Simulation summary

Task: estimate the DFT (r2SCAN) result for a (100) surface slab of ZnHfMg (film thickness ~8 Å).
Answer: E_vac − EF 3.52 eV

Task: estimate the r2SCAN-L result for Ga2PtIrBa(100) surface (No. 129) (6.6 Å slab).
Answer: E_vac − EF 3.46 eV

Q: What does PBEsol+U+SOC give for a (001) film of Ba2Sr2Zn (about 13 Å thick (on the ordered crystal's own axes))?
A: The E_vac − EF is 2.62 eV.

Q: What does TASK give for IrKSe2(11-20) surface (No. 166) (5.8 Å slab)?
A: The E_vac − EF is 3.10 eV.

Task: estimate the DFT (PBEsol) result for Pd2Ca4N(100) surface (No. 139) (4.7 Å slab).
Answer: E_vac − EF 2.74 eV

Task: estimate the r2SCAN+D3(BJ) result for Pt2Ta(001) surface (No. 62) (4.3 Å slab).
Answer: E_vac − EF 4.24 eV

Task: estimate the HISS result for In3Cu2RhMg3(10-10) surface (No. 189) (6.6 Å slab) (remark: doubtful).
Answer: E_vac − EF 4.18 eV

Task: estimate the hybrid DFT (HSE06) result for MoV3(001) surface (No. 63) (6.4 Å slab).
Answer: E_vac − EF 4.94 eV

Q: What does DFT (PBEsol) give for Pd8Mo(110) surface (No. 139) (5.8 Å slab)?
A: The E_vac − EF is 4.97 eV.

Task: estimate the DFT (r2SCAN) result for a (100) film of Co3Ga (about 7 Å thick) (remark: doubtful).
Answer: E_vac − EF 4.48 eV

Task: estimate the DFT (PBEsol) result for GaAuCa2(110) surface (No. 225) (5.1 Å slab).
Answer: E_vac − EF 3.08 eV

Task: estimate the hybrid DFT (HSE06) result for PdLaSi(110) surface (No. 109) (12.0 Å slab).
Answer: E_vac − EF 3.53 eV

Task: estimate the BEEF-vdW result for the (010) surface of CaY5Se6 (C2/m) (18.1 Å film).
Answer: E_vac − EF 3.16 eV

Task: estimate the hybrid DFT (HSE06) result for Mo8NbTa2(001) surface (No. 12) (6.8 Å slab).
Answer: E_vac − EF 3.65 eV

Q: What does vdW-DF3-opt1 give for a (110) surface slab of BiRb3 (thickness ~10 Å, Na replacing the outermost Rb atoms) (remark: doubtful)?
A: The E_vac − EF is 3.19 eV.

Task: estimate the DFT (PBEsol) result for PtRh4Ta5(101) surface (No. 123) (5.6 Å slab).
Answer: E_vac − EF 4.35 eV